Calculated properties

When the gas-phase reaction RhCp(CO)(OH2) → RhCp(OH2) + CO is calculated with ωB97M-V//PBE0-D3(BJ) (remark: not checked against measurements; unsure, as CCSD(T) disagrees), the bond dissociation energy at 298 K (as an enthalpy) is 185.5 kJ/mol, the G(products) − G(reactants) at 298 K and 1 bar is 133 kJ/mol, the G(products) − G(reactants) at 500 K and 1 bar is 97 kJ/mol and the G(products) − G(reactants) at 700 K and 1 bar is 62 kJ/mol.
We ran ωB97M-V//PBE0-D3(BJ) on the gas-phase reaction W(iBu)Cl5 → WCl5 + iBu (remark: spin-orbit coupling is treated only roughly) and found that its bond dissociation energy at 298 K (as an enthalpy) is 86.1 kJ/mol, its G(products) − G(reactants) at 298 K and 1 bar is 23 kJ/mol, its G(products) − G(reactants) at 500 K and 1 bar is -19 kJ/mol and its G(products) − G(reactants) at 700 K and 1 bar is -61 kJ/mol.
When the gas-phase reaction PtCl3 → PtCl2 + Cl is calculated with ωB97M-V//PBE0-D3(BJ) (remark: not checked against measurements; spin-orbit coupling is treated only roughly), the bond dissociation energy at 298 K (as an enthalpy) is 176.5 kJ/mol, the G(products) − G(reactants) at 298 K and 1 bar is 147 kJ/mol, the G(products) − G(reactants) at 500 K and 1 bar is 127 kJ/mol and the G(products) − G(reactants) at 700 K and 1 bar is 105 kJ/mol.
We ran CCSD(T)//PBE0-D3(BJ) on the gas-phase reaction InH3(NH3) → InH3 + NH3 and found that its bond dissociation energy at 298 K (as an enthalpy) is 72.0 kJ/mol.
When the gas-phase reaction Si(NCO)4 → Si(NCO)3 + NCO is calculated with r²SCAN-D4//PBE0-D3(BJ) (remark: not checked against measurements), the bond dissociation energy at 298 K (as an enthalpy) is 490.8 kJ/mol.
When the gas-phase reaction MgCp(nPr) → MgCp + nPr is calculated with CCSD(T)//PBE0-D3(BJ) (remark: not checked against measurements), the bond dissociation energy at 298 K (as an enthalpy) is 248.1 kJ/mol.
We ran ωB97M(2)//PBE0-D3(BJ) on the gas-phase reaction Ti(OMe)4(CO) → Ti(OMe)4 + CO (remark: not checked against measurements; a ligand is only loosely held) and found that its bond dissociation energy at 298 K (as an enthalpy) is 5.7 kJ/mol.
When the gas-phase reaction Sn(SMe)4 → Sn(SMe)3 + SMe is calculated with CCSD(T)//PBE0-D3(BJ) (remark: not checked against measurements), the bond dissociation energy at 298 K (as an enthalpy) is 274.6 kJ/mol.
When the gas-phase reaction GaMe2Ph → GaMe2 + Ph is calculated with ωB97M(2)//PBE0-D3(BJ) (remark: not checked against measurements), the bond dissociation energy at 298 K (as an enthalpy) is 373.1 kJ/mol.
We ran r²SCAN-D4//PBE0-D3(BJ) on the gas-phase reaction HfCl3(NSi2H6) → HfCl3 + NSi2H6 (NSi2H6: disilylamido) (remark: not checked against measurements) and found that its bond dissociation energy at 298 K (as an enthalpy) is 458.2 kJ/mol.
When the gas-phase reaction LaCp2(NEtMe) → LaCp2 + NEtMe is calculated with ωB97M-V//PBE0-D3(BJ) (remark: not checked against measurements), the bond dissociation energy at 298 K (as an enthalpy) is 344.2 kJ/mol, the G(products) − G(reactants) at 298 K and 1 bar is 292 kJ/mol, the G(products) − G(reactants) at 500 K and 1 bar is 255 kJ/mol and the G(products) − G(reactants) at 700 K and 1 bar is 219 kJ/mol.
We ran CCSD(T)//PBE0-D3(BJ) on the gas-phase reaction Sb(OH)2 → Sb(OH) + OH (remark: not checked against measurements) and found that its bond dissociation energy at 298 K (as an enthalpy) is 327.8 kJ/mol.
When the gas-phase reaction WO(OMe)4 → WO(OMe)3 + OMe is calculated with PBE0-D3(BJ) (remark: not checked against measurements), the bond dissociation energy at 298 K (as an enthalpy) is 350.9 kJ/mol and the ΔrS(298 K, 1 bar) is 191 J/(mol K).
When the gas-phase reaction SnF2Cl2 → SnF2Cl + Cl is calculated with ωB97M(2)//PBE0-D3(BJ), the bond dissociation energy at 298 K (as an enthalpy) is 352.2 kJ/mol.
We ran ωB97M(2)//PBE0-D3(BJ) on the gas-phase reaction InHEt2 → InHEt + Et (remark: not checked against measurements) and found that its bond dissociation energy at 298 K (as an enthalpy) is 247.7 kJ/mol.
When the gas-phase reaction Mo(CO)5(SMe2) → Mo(CO)5 + Me2S is calculated with r²SCAN-D4//PBE0-D3(BJ) (remark: this method missed its lab check), the bond dissociation energy at 298 K (as an enthalpy) is 134.0 kJ/mol.
We ran ωB97M(2)//PBE0-D3(BJ) on the gas-phase reaction RhCp(CO)(SMe2) → RhCp(CO) + Me2S (remark: not checked against measurements; a ground state's spin is unsure) and found that its bond dissociation energy at 298 K (as an enthalpy) is 188.1 kJ/mol.
We ran ωB97M-V//PBE0-D3(BJ) on the gas-phase reaction RuCl2 → RuCl + Cl (remark: not checked against measurements; spin-orbit coupling is treated only roughly) and found that its bond dissociation energy at 298 K (as an enthalpy) is 384.9 kJ/mol, its G(products) − G(reactants) at 298 K and 1 bar is 348 kJ/mol, its G(products) − G(reactants) at 500 K and 1 bar is 321 kJ/mol and its G(products) − G(reactants) at 700 K and 1 bar is 294 kJ/mol.
When the gas-phase reaction FeCp(SiH3)(CO)2 → Fe(SiH3)(CO)2 + Cp is calculated with ωB97M-V//PBE0-D3(BJ) (remark: not checked against measurements; unsure, as CCSD(T) disagrees; a ground state's spin is unsure), the bond dissociation energy at 298 K (as an enthalpy) is 413.7 kJ/mol, the G(products) − G(reactants) at 298 K and 1 bar is 347 kJ/mol, the G(products) − G(reactants) at 500 K and 1 bar is 301 kJ/mol and the G(products) − G(reactants) at 700 K and 1 bar is 256 kJ/mol.
We ran r²SCAN-D4//PBE0-D3(BJ) on the gas-phase reaction GaMe2(OMe) → GaMe(OMe) + Me (remark: not checked against measurements) and found that its bond dissociation energy at 298 K (as an enthalpy) is 287.7 kJ/mol.
When the gas-phase reaction CuCl(PMe3) → CuCl + PMe3 is calculated with PBE0-D3(BJ) (remark: this method missed its lab check), the bond dissociation energy at 298 K (as an enthalpy) is 222.8 kJ/mol and the ΔrS(298 K, 1 bar) is 149 J/(mol K).
We ran ωB97M(2)//PBE0-D3(BJ) on the gas-phase reaction SeH(OiPr) → SeH + OiPr (remark: not checked against measurements) and found that its bond dissociation energy at 298 K (as an enthalpy) is 226.9 kJ/mol.
When the gas-phase reaction SiMe3(OAc) → SiMe3 + OAc is calculated with ωB97M(2)//PBE0-D3(BJ) (remark: not checked against measurements), the bond dissociation energy at 298 K (as an enthalpy) is 517.7 kJ/mol.
When the gas-phase reaction HfMe3 → HfMe2 + Me is calculated with ωB97M(2)//PBE0-D3(BJ) (remark: not checked against measurements), the bond dissociation energy at 298 K (as an enthalpy) is 307.6 kJ/mol.
We ran ωB97M(2)//PBE0-D3(BJ) on the gas-phase reaction Co(acac)(C2H4)2 → Co(acac)(C2H4) + C2H4 (acac: acetylacetonato) (remark: this method missed its lab check; a ground state's spin is unsure) and found that its bond dissociation energy at 298 K (as an enthalpy) is 70.3 kJ/mol.
We ran ωB97M(2)//PBE0-D3(BJ) on the gas-phase reaction ZrCl3(SH) → ZrCl3 + SH (remark: not checked against measurements) and found that its bond dissociation energy at 298 K (as an enthalpy) is 359.8 kJ/mol.
When the gas-phase reaction Ni(guan)2 → Ni(guan) + guan (guan: N,N'-diisopropyl-2-dimethylamidoguanidinato) is calculated with r²SCAN-D4//PBE0-D3(BJ) (remark: not checked against measurements; a ground state's spin is unsure), the bond dissociation energy at 298 K (as an enthalpy) is 367.2 kJ/mol.
When the gas-phase reaction Ti(SiH3)Cl3 → Ti(SiH3)Cl2 + Cl is calculated with ωB97M-V//PBE0-D3(BJ), the bond dissociation energy at 298 K (as an enthalpy) is 403.3 kJ/mol, the G(products) − G(reactants) at 298 K and 1 bar is 356 kJ/mol, the G(products) − G(reactants) at 500 K and 1 bar is 324 kJ/mol and the G(products) − G(reactants) at 700 K and 1 bar is 293 kJ/mol.
We ran PBE0-D3(BJ) on the gas-phase reaction MoF5(SMe) → MoF5 + SMe (remark: not checked against measurements) and found that its bond dissociation energy at 298 K (as an enthalpy) is 130.2 kJ/mol and its ΔrS(298 K, 1 bar) is 183 J/(mol K).
We ran CCSD(T)//PBE0-D3(BJ) on the gas-phase reaction PtBr3 → PtBr2 + Br (remark: not checked against measurements; spin-orbit coupling is treated only roughly; the program warned about an electronic state) and found that its bond dissociation energy at 298 K (as an enthalpy) is 155.8 kJ/mol.
When the gas-phase reaction Co(MeCp)(chd) → Co(MeCp) + chd (chd: 1,3-cyclohexadiene) is calculated with r²SCAN-D4//PBE0-D3(BJ) (remark: not checked against measurements), the bond dissociation energy at 298 K (as an enthalpy) is 320.8 kJ/mol.
When the gas-phase reaction ZrF4(PH3) → ZrF4 + PH3 is calculated with r²SCAN-D4//PBE0-D3(BJ) (remark: not checked against measurements), the bond dissociation energy at 298 K (as an enthalpy) is 36.9 kJ/mol.